- Fe2Co5Ni5 [C2/m]: GGA-PBEsol shortest distance from Ni to its first shell of neighbours 2.426 Å, longest distance from Ni to its first shell of neighbours 2.483 Å
- Hf2CoNi3Si4 [Cm]: r2SCAN meta-GGA shortest distance from Ni to its first shell of neighbours 2.225 Å, longest distance from Ni to its first shell of neighbours 2.256 Å
- NiWSe4 [P2/c]: r2SCAN meta-GGA shortest distance from Ni to its first shell of neighbours 2.404 Å, longest distance from Ni to its first shell of neighbours 2.451 Å
- NiPd7B4 [Cm]: r2SCAN meta-GGA shortest distance from Ni to its first shell of neighbours 1.984 Å, longest distance from Ni to its first shell of neighbours 2.018 Å
- Co5Pd2Ni5 [C2/m]: r2SCAN meta-GGA shortest distance from Ni to its first shell of neighbours 2.410 Å, longest distance from Ni to its first shell of neighbours 2.645 Å
- Ru3Ni2Al5 [P2/m]: r2SCAN meta-GGA shortest distance from Ni to its first shell of neighbours 2.511 Å, longest distance from Ni to its first shell of neighbours 3.022 Å
- Ni3Ag6InSb [Cm]: r2SCAN meta-GGA shortest distance from Ni to its first shell of neighbours 2.705 Å, longest distance from Ni to its first shell of neighbours 3.010 Å